compound, space group, case, functional, remark, result
α-PbO2-type SnO2, Pbcn, "Na substituting for Sn, 1 in 8", DFT-r2SCAN, -, unit cell dimension a 4.703 Å; lattice constant b 5.917 Å; unit-cell parameter c 5.299 Å; average distance from the dopant site to its 6 nearest neighbors 2.246 Å; relative variation of the volume per atom 3.578 %
hexagonal CsRbLa2O4, P-6m2, -, SevenNet-l3i5 (machine-learned potential), -, bulk modulus B0 63 GPa
Mo2STe3, C2/m, "sheet, 1 layer", DFT-HSE06, -, theoretical direct band gap 1.584 eV
hexagonal V2AlN, P63/mmc, -, PET-OMat-S (machine-learned potential), without LO-TO splitting, highest-frequency Γ mode without LO–TO splitting 586 1/cm
trigonal Ti3Cu4Al2, P-3m1, -, DFT-PBEsol, -, heat of formation -0.26 eV/atom
tetragonal Pt4Au5, I4/mmm, -, SG4, -, DOS near EF (about ±0.4 eV) 0.824 states/eV per atom
tetragonal Ba2UCuO6, I4/m, "S_O (4-fold site), 1 in every 18 substituted", DFT-r2SCAN, doubtful, M_tot per cell 3 Bohr magnetons
monoclinic Ba2CaGeTe4, P2/m, -, DFT-HSE06, -, volume 36.3 Å³ per atom
W2RuPt, I4/mmm, "(100) surface, 3.9 Å film", DFT-HSE06, -, DOS near EF (about ±0.2 eV) 0.542 states/eV per atom
triclinic Sr4Hf3ZrO12, P-1, "N_O (site 6 of 6), 1 in every 24 substituted", DFT-PBEsol, -, M_tot per cell 1 Bohr magnetons; maximum spin magnetic moment on a single atom 0.620 Bohr magnetons
Ru3Rh, Imm2, "(100) surface, 6.7 Å film", DFT-PBEsol, -, vacuum work function 4.59 eV
(110)-oriented tetragonal Mn2NiAl3 surface, P4/mmm, t_film = 3.9 Å, DFT-r2SCAN, -, maximum spin magnetic moment on a single atom 3.969 Bohr magnetons